{"compound": "orthorhombic ZnSn₂O₃", "space_group": "Pmn2₁", "system": "freestanding sheet, 2 layers", "method": "HSE06+D3(BJ)", "CBM depth below vacuum [eV]": 2.87}
{"compound": "tetragonal TaSe₄(110) surface", "space_group": "P4/mcc", "system": "8.3 Å film", "method": "PBEsol", "remark": "doubtful", "mean density of states in a window of roughly ±0.2 eV centred on E_F [states/eV per atom]": 0.409}
{"compound": "monoclinic Pt₄Cr", "space_group": "C2/m", "system": "neutral Pt vacancy (V(Pt)) (site 2 of 2), 30-atom cell, Cr-rich", "method": "r²SCAN", "E_form [eV]": 0.86}
{"compound": "CoNi7", "space_group": "P-6m2", "system": "neutral C interstitial, 24-atom cell", "method": "r2SCAN+rVV10", "mean density of states in a window of roughly ±0.4 eV centred on E_F [states/eV per atom]": 1.229, "spin polarization near E_F [%]": -72.73, "maximum site-projected spin moment [Bohr magnetons]": 2.056}
{"compound": "orthorhombic MgBaF₄(010) surface", "space_group": "Cmc2₁", "system": "21.9 Å film", "method": "PBEsol", "surface formation energy [J/m2]": 0.32}
{"compound": "ScCuZrSe4", "space_group": "Imma", "system": "neutral O interstitial, 28-atom cell, from the pure elements", "method": "PBEsol", "E_form [eV]": -1.38}
{"compound": "orthorhombic Cu₂RbI₃(001) surface", "space_group": "Pnma", "system": "16.6 Å film", "method": "r²SCAN", "surface formation energy [J/m2]": 0.16}
{"compound": "trigonal ZnCdBa₂O₂S₂", "space_group": "P3m1", "method": "PBEsol+D3(BJ)", "remark": "doubtful: it includes the strain energy of another functional's geometry", "formation enthalpy [eV per atom]": -1.92}